{"compound": "orthorhombic La3Ni2Cu3", "space_group": "Cmcm", "method": "r²SCAN", "cell volume per atom [A^3/atom]": 21.2}
{"compound": "monoclinic Mg7Si8O22(O2)", "space_group": "C2/m", "method": "r²SCAN", "mean Bader charge on magnesium atoms [e]": 1.77, "mean Bader charge on silicon atoms [e]": 3.34, "mean Bader charge on oxygen atoms [e]": -1.63}
{"compound": "orthorhombic Ag5VO4F2", "space_group": "Amm2", "method": "r²SCAN", "VB1–VB2 splitting [eV]": 0.34}
{"compound": "monoclinic AgScV2O7", "space_group": "C2", "method": "r2SCAN shifted to the HSE06 gap", "refractive index n (λ → ∞)": 2.12, "high-frequency dielectric constant ε∞": 4.50, "refractive index n (λ = 589 nm)": 2.21, "double refraction at long wavelengths": 0.170, "Δn at 589 nm": 0.202, "Abbe no.": 16}
{"compound": "tetragonal MoSn2", "space_group": "I4/mcm", "method": "r²SCAN", "single-crystal elastic constant C11 [GPa]": 242, "single-crystal elastic constant C12 [GPa]": 57.4, "single-crystal elastic constant C13 [GPa]": 72.0, "single-crystal elastic constant C33 [GPa]": 259, "single-crystal elastic constant C44 [GPa]": 78.1, "single-crystal elastic constant C66 [GPa]": 83.9}
{"compound": "cubic ScNbZn4", "space_group": "F-43m", "method": "r²SCAN", "minimum Zn–Zn interatomic distance [angstrom]": 2.54, "NN Nb–Zn separation [angstrom]": 3.00, "NN Sc–Zn separation [angstrom]": 3.00}
{"compound": "tetragonal SrPd4Pt2", "space_group": "I4/mmm", "method": "r²SCAN", "minimum Pt–Pt interatomic distance [angstrom]": 2.66, "minimum Pd–Pd interatomic distance [angstrom]": 2.73, "NN Sr–Pd separation [angstrom]": 2.87}
{"compound": "Ba4Mn2PtO10", "space_group": "Cmce", "method": "r2SCAN+U", "bulk modulus K [GPa]": 106}
{"compound": "monoclinic MgPd3Pt2", "space_group": "P21/m", "method": "r²SCAN", "imaginary dielectric function ε2 (interband only) at 3 eV": 11, "imaginary dielectric function ε2 (interband only) at 5 eV": 5.0}
{"compound": "orthorhombic MgPd3Au2", "space_group": "Cmmm", "method": "r²SCAN", "single-crystal elastic constant C11 [GPa]": 191, "single-crystal elastic constant C12 [GPa]": 108, "single-crystal elastic constant C13 [GPa]": 144, "single-crystal elastic constant C22 [GPa]": 189, "single-crystal elastic constant C23 [GPa]": 138, "single-crystal elastic constant C33 [GPa]": 182}
{"compound": "UO2F2", "space_group": "R-3m", "method": "r2SCAN+rVV10", "electron eff. mass (ab plane) [m_e]": 33}
{"compound": "cubic Am2Sn2O7", "space_group": "Fd-3m", "method": "r²SCAN", "onset of opposite-spin states below the top of the valence band [eV]": 2.26, "width of the fully spin-polarized energy window above the CBM [eV]": 0.84}
{"compound": "orthorhombic LuOsB2", "space_group": "Pnma", "method": "r²SCAN", "enthalpy of formation [eV per atom]": -0.69}
{"compound": "tetragonal CuAl2", "space_group": "I4/mmm", "method": "r²SCAN", "ρ × λ (worst axis) [×10⁻¹⁶ Ω m²]": 6.77}
{"compound": "monoclinic Rb6I5Br", "space_group": "C2/m", "method": "r2SCAN+rVV10", "occupation n_4p per Rb atom": 6.0, "occupied Rb 4p band center relative to the valence band maximum [eV]": -9.35, "occupation n_5p per I atom": 5.8, "occupied I 5p band center relative to the valence band maximum [eV]": -0.43, "occupation n_4p per Br atom": 5.8, "occupied Br 4p band center relative to the valence band maximum [eV]": -0.92}
{"compound": "CsNiIrBr6", "space_group": "P312", "method": "r2SCAN+U+rVV10", "occupation n_4p per Br atom": 5.4, "occupied Br 4p band center relative to the valence band maximum [eV]": -2.69}
{"compound": "monoclinic K2NaZn2H5C4O14", "space_group": "P21/c", "method": "r2SCAN+rVV10", "me* (DOS) [m_e]": 0.68, "300 K effective density of conduction-band states NC [cm⁻³]": 1.4e+19, "E_CB2 − E_CB1 [eV]": 0.56, "mh [m_e]": 10, "hole density-of-states effective mass [m_e]": 8.0, "effective density of states at the valence band edge at 300 K [cm⁻³]": 5.7e+20}
{"compound": "rhombohedral Y3RuZn8", "space_group": "R3m", "method": "r²SCAN", "unscreened Drude ħω_p [eV]": 2.77, "smallest eigenvalue of the unscreened plasma frequency tensor [eV]": 2.26, "position of the lowest plasmon resonance [eV]": 13.86, "−Re(ε)/Im(ε) at a wavelength of 633 nm": 0.12, "solar absorptance αs (opaque) [%]": 42, "daylight transmission at 10 nm thickness [%]": 23}
{"compound": "tetragonal MnFeRu2", "space_group": "P4/mmm", "method": "r²SCAN", "largest sphere-integrated spin magnetic moment [μ_B]": 3.44}
{"compound": "RbPdPaS3", "space_group": "Cmcm", "method": "r2SCAN + spin-orbit coupling", "energy separation of the spin-split valence bands [meV]": 0.00, "valence-band spin-splitting coefficient α [eV Å]": 0.00, "conduction-band spin splitting Δc [meV]": 0.00, "linear spin-splitting coefficient of the conduction band [eV Å]": 0.00}
{"compound": "monoclinic MnVS4", "space_group": "P2/m", "method": "r2SCAN+rVV10", "net magnetization [T]": 0.43, "spin polarization at the Fermi level [%]": 91}
{"compound": "Ba2GaAl", "space_group": "R3m", "method": "r2SCAN+rVV10", "single-crystal elastic constant C11 [GPa]": 60.1, "single-crystal elastic constant C12 [GPa]": 9.9, "single-crystal elastic constant C13 [GPa]": 2.9, "single-crystal elastic constant C33 [GPa]": 34.8, "single-crystal elastic constant C44 [GPa]": 1.9, "single-crystal elastic constant C14 [GPa]": 1.4}
{"compound": "CsVO2(SeO3)", "space_group": "P21", "method": "r²SCAN", "effective mass of electrons [m_e]": 21.00}
{"compound": "orthorhombic Hf3CBi2", "space_group": "Immm", "method": "r2SCAN+rVV10", "Hf 5d contribution to N(EF) in states per eV per Hf atom": 0.69, "C 2p contribution to N(EF) in states per eV per C atom": 0.082, "Bi 6s contribution to N(EF) in states per eV per Bi atom": 0.027, "Bi 6p contribution to N(EF) in states per eV per Bi atom": 0.29}